DFT results

Compound; Space group; Case; Theory; Li vacancy migration barrier [eV]
lithium fluoroborate (LiBF4); I41/amd, tetragonal; ion: Li, by: vacancy, directions: 1; r2SCAN (on a learned potential's structures, which DFT didn't relax again where its forces were small, with any size correction from that potential's own relaxations); 0.12